DFT results

transition-state theory on optB88-vdW//r2SCAN+rVV10 gives the reaction Hf(NMe2)4 → C8H23HfN4* + H* (by C-H scission; Hf(NMe2)4 = tetrakis(dimethylamido)hafnium) at a full inhibitor layer of 2,2,6,6-tetramethyl-3,5-heptanedione (enol) (bound by Hthd → C11H19O2* + ½ H2; 1.3 per nm²) on clean (111) surface of copper (1.48 nm² surface unit cell, gas-phase pressure of 10 Pa) (remark: not checked against measurements; assumes that the H is carried off; the inhibitors move aside, over an unknown barrier; with estimated vibrations) a log10 of the net rate per site in s⁻¹, ignoring competing reactions (150 °C) of -4.2, a log10 of the net rate per site in s⁻¹, ignoring competing reactions (250 °C) of -4.4 and a log10 of the net rate per site in s⁻¹, ignoring competing reactions (350 °C) of -4.5.
transition-state theory on r2SCAN+rVV10 gives the reaction SiMe3(NMe2) → C5H14NSi* + H* (by C-H scission; SiMe3(NMe2) = (dimethylamino)trimethylsilane) on clean (111) surface of iridium (1.02 nm² surface unit cell, gas-phase pressure of 10 Pa) (remark: this method missed its lab check on sticking probabilities; assumes that the H is carried off) a log10 of the net rate per site in s⁻¹, ignoring competing reactions (150 °C) of 4.4, a log10 of the net rate per site in s⁻¹, ignoring competing reactions (250 °C) of 4.3, a log10 of the net rate per site in s⁻¹, ignoring competing reactions (350 °C) of 4.3 and a log10 of the net rate per site in s⁻¹, ignoring competing reactions (450 °C) of 4.1.
transition-state theory on r2SCAN+rVV10 predicts that the reaction Ru(cymene)(chd) → C16H21Ru* + H* (by C-H scission; Ru(cymene)(chd) = (1,3-cyclohexadiene)(p-cymene)ruthenium) at a full inhibitor layer of acetylacetone (enol) (bound by Hacac → C5H7O2* + ½ H2; 2.5 per nm²), less one molecule per cell, on bare Ru(0001) (1.57 nm² cell, gas at 10 Pa) (remark: not checked against measurements; a spectator ligand has slipped on or left its metal; assumes that the H is carried off; other bonds change too; the top may be a constrained point on the way into the layer; with estimated vibrations) has a log10 of the net rate per site in s⁻¹, ignoring competing reactions (150 °C) of 2.4, a log10 of the net rate per site in s⁻¹, ignoring competing reactions (250 °C) of 1.4 and a log10 of the net rate per site in s⁻¹, ignoring competing reactions (350 °C) of 0.7.
transition-state theory on ωB97M-V//r2SCAN+rVV10 predicts that the reaction N-[C4H8O]* + Hf(OtBu)4 → N-Hf(OtBu)3* + [C4H8O]OtBu* (Hf(OtBu)4 = tetrakis(tert-butoxo)hafnium) at a full inhibitor layer of butanal (bound by butanal → C4H8O*; 0.9 per nm²) on NH2/NH-terminated amorphous Si3N4 (4.3 NH2/nm², 4.3 NH/nm²) (1.16 nm² surface unit cell, gas-phase pressure of 10 Pa) (remark: not checked against measurements; a higher saddle may lie on the way; an unconfirmed saddle; crowded by its periodic images; its edge-sharing tetrahedra may be unusually reactive; one patch of a glass that a learned potential made; the product can fall back, so it assumes a further step that takes 1 s; the slab has a lower form; with estimated vibrations) has a log10 of the net rate per site in s⁻¹, ignoring competing reactions (150 °C) of -21.5, a log10 of the net rate per site in s⁻¹, ignoring competing reactions (250 °C) of -18.2 and a log10 of the net rate per site in s⁻¹, ignoring competing reactions (350 °C) of -18.4.
transition-state theory on optB88-vdW//r2SCAN+rVV10 gives the reaction O-H* + WF6 → O-WF5* + HF at a full inhibitor layer of acetic acid (bound by AcOH + OH* → C2H3O2* + H2O; 5.4 per nm²), less one molecule per cell, on amorphous Al2O3 with 7.2 OH per nm² (1.11 nm² cell, gas at 10 Pa) (remark: not checked against measurements; one patch of a glass that a learned potential made; the reference layer relaxed to a lower form; the slab has a lower form; with estimated vibrations) a log10 of the net rate per site in s⁻¹, ignoring competing reactions (250 °C) of -11.5, a log10 of the net rate per site in s⁻¹, ignoring competing reactions (400 °C) of -9.1 and a log10 of the net rate per site in s⁻¹, ignoring competing reactions (550 °C) of -7.6.
transition-state theory on r2SCAN+rVV10 predicts that the reaction Ru(PhEt)(Et-chd) → Ru(PhEt)* + Et-chd* (Ru(PhEt)(Et-chd) = (1-ethyl-1,4-cyclohexadiene)(ethylbenzene)ruthenium) at a full inhibitor layer of pyridine (bound by pyridine → C5H4N* + ½ H2; 4.5 per nm²) on bare (100) face of TiN (1.78 nm² surface unit cell, gas-phase pressure of 10 Pa) (remark: not checked against measurements; a structure isn't fully relaxed; a surface atom is drawn up, over an unknown barrier; from a constrained structure, not a true saddle; its electronic state is in doubt; the final products' energy is unknown; with estimated vibrations) has a log10 of the net rate per site in s⁻¹, ignoring competing reactions (150 °C) of -77.2, a log10 of the net rate per site in s⁻¹, ignoring competing reactions (250 °C) of -62.7 and a log10 of the net rate per site in s⁻¹, ignoring competing reactions (350 °C) of -52.8.
transition-state theory on rev-vdW-DF2//r2SCAN+rVV10 predicts that the reaction MoOF4 → MoF4* + O* at a full inhibitor layer of acetic acid (bound by AcOH → C2H3O2* + ½ H2; 7.4 per nm²), less one molecule per cell, on clean (110) surface of tungsten (1.48 nm² surface unit cell, gas-phase pressure of 10 Pa) (remark: not checked against measurements; the inhibitors move aside, over an unknown barrier; the product can fall back, so it assumes a further step that takes 1 s; with estimated vibrations) has a log10 of the net rate per site in s⁻¹, ignoring competing reactions (250 °C) of -1.3, a log10 of the net rate per site in s⁻¹, ignoring competing reactions (400 °C) of -4.1 and a log10 of the net rate per site in s⁻¹, ignoring competing reactions (550 °C) of -5.9.
transition-state theory on rev-vdW-DF2//r2SCAN+rVV10 gives the reaction O-H* + TaCl5 → O-TaCl4* + HCl on methylated a-SiO2 representing SiOCH, with surface densities of 2.8 nm⁻² for Si-CH3 and 1.4 nm⁻² for OH (1.45 nm² surface unit cell, gas-phase pressure of 10 Pa) (remark: this method missed its lab check on sticking probabilities; one patch of a glass that a learned potential made; the slab may have a lower form) a log10 of the net rate per site in s⁻¹, ignoring competing reactions (150 °C) of 2.5, a log10 of the net rate per site in s⁻¹, ignoring competing reactions (250 °C) of 1.8, a log10 of the net rate per site in s⁻¹, ignoring competing reactions (350 °C) of 1.4 and a log10 of the net rate per site in s⁻¹, ignoring competing reactions (450 °C) of 1.1.
transition-state theory on r2SCAN+rVV10 gives the reaction RuO3(OH)* + H2 → RuHO3* + H2O on Cu2O(100) with 5.6 bridging OH per nm² (a model of copper's native oxide), carrying the product of O-H* + RuO4 → O-RuO3(OH)* (1.43 nm² surface unit cell, gas-phase pressure of 10 Pa) (remark: not checked against measurements; a higher saddle may lie on the way; a lower path may exist; a spin crossing wasn't calculated; its electronic state is in doubt; the precursor's own reaction is doubtful; with estimated vibrations) a log10 of the net rate per site in s⁻¹, ignoring competing reactions (150 °C) of -10.3, a log10 of the net rate per site in s⁻¹, ignoring competing reactions (250 °C) of -7.8, a log10 of the net rate per site in s⁻¹, ignoring competing reactions (350 °C) of -6.1 and a log10 of the net rate per site in s⁻¹, ignoring competing reactions (450 °C) of -4.8.
transition-state theory on optB88-vdW//r2SCAN+rVV10 gives the reaction [C6H5S]* + Hf(NMe2)4 → NMe2* + [C6H5S]Hf(NMe2)3 (Hf(NMe2)4 = tetrakis(dimethylamido)hafnium) at a full inhibitor layer of benzenethiol (bound by PhSH + OH* → C6H5S* + H2O; 4.2 per nm²), less one molecule per cell, on amorphous HfO2 surface with an OH density of 6.7 nm⁻² (1.19 nm² surface unit cell, gas-phase pressure of 10 Pa) (remark: not checked against measurements; from a constrained structure, not a true saddle; one patch of a glass that a learned potential made; the separated products may be too high; the true top may be higher; with estimated vibrations) a log10 of the net rate per site in s⁻¹, ignoring competing reactions (150 °C) of 3.1, a log10 of the net rate per site in s⁻¹, ignoring competing reactions (250 °C) of 1.9 and a log10 of the net rate per site in s⁻¹, ignoring competing reactions (350 °C) of 0.7.
transition-state theory on ωB97M-V//r2SCAN+rVV10 predicts that the reaction [C5H7O2]* + Ru(tmm)(CO)3 → [C5H7O2]Ru(tmm)(CO)2* + CO (Ru(tmm)(CO)3 = tricarbonyl(trimethylenemethane)ruthenium) at a full inhibitor layer of acetylacetone (enol) (bound by Hacac + OH* → C5H7O2* + H2O; 2.0 per nm²), less one molecule per cell, on amorphous TiO2 with 4.1 OH per nm² (1.46 nm² cell, gas at 10 Pa) (remark: not checked against measurements; an unconfirmed saddle; one patch of a glass that a learned potential made; with estimated vibrations) has a log10 of the net rate per site in s⁻¹, ignoring competing reactions (150 °C) of -14.2, a log10 of the net rate per site in s⁻¹, ignoring competing reactions (250 °C) of -11.6 and a log10 of the net rate per site in s⁻¹, ignoring competing reactions (350 °C) of -9.9.
transition-state theory on HSE06-D3(BJ)//r2SCAN+rVV10 gives the reaction [C6H6N]* + Ru(tmm)(CO)3 → [C6H6N]Ru(tmm)(CO)2* + CO (Ru(tmm)(CO)3 = tricarbonyl(trimethylenemethane)ruthenium) at a full inhibitor layer of aniline (bound by aniline + OH* → C6H6N* + H2O; 2.3 per nm²) on hydroxylated monoclinic ZrO2(-111) facet bearing 4.5 bridging OH groups per square nanometer (1.33 nm² surface unit cell, gas-phase pressure of 10 Pa) (remark: not checked against measurements; an unconfirmed saddle; the separated products may be too high; with estimated vibrations) a log10 of the net rate per site in s⁻¹, ignoring competing reactions (150 °C) of -13.6, a log10 of the net rate per site in s⁻¹, ignoring competing reactions (250 °C) of -11.1 and a log10 of the net rate per site in s⁻¹, ignoring competing reactions (350 °C) of -9.4.
transition-state theory on rev-vdW-DF2//r2SCAN+rVV10 predicts that the reaction HfCl4 → HfCl3* + Cl* at a full inhibitor layer of butanethiol (bound by BuSH → C4H9S* + ½ H2; 6.1 per nm²) on clean (0001) surface of cobalt (1.47 nm² surface unit cell, gas-phase pressure of 10 Pa) (remark: not checked against measurements; an inhibitor lifts off the surface, over an unknown barrier; from a constrained structure, not a true saddle; includes a rearrangement of the surface; the final products' energy is unknown; with estimated vibrations) has a log10 of the net rate per site in s⁻¹, ignoring competing reactions (150 °C) of -28.1, a log10 of the net rate per site in s⁻¹, ignoring competing reactions (250 °C) of -22.8 and a log10 of the net rate per site in s⁻¹, ignoring competing reactions (350 °C) of -19.2.
transition-state theory on rev-vdW-DF2//r2SCAN+rVV10 predicts that the reaction MoO2Br2 → MoO2Br* + Br* at a full inhibitor layer of acetylacetone (enol) (bound by Hacac → C5H7O2* + ½ H2; 3.3 per nm²) on clean (110) surface of molybdenum (1.54 nm² surface unit cell, gas-phase pressure of 10 Pa) (remark: not checked against measurements; from a constrained structure, not a true saddle; the adsorbed precursor is ionized, so this holds only at about one per cell; the inhibitors move aside, over an unknown barrier; the top may be a constrained point on the way into the layer; with estimated vibrations) has a log10 of the net rate per site in s⁻¹, ignoring competing reactions (250 °C) of -17.4, a log10 of the net rate per site in s⁻¹, ignoring competing reactions (400 °C) of -13.8 and a log10 of the net rate per site in s⁻¹, ignoring competing reactions (550 °C) of -11.4.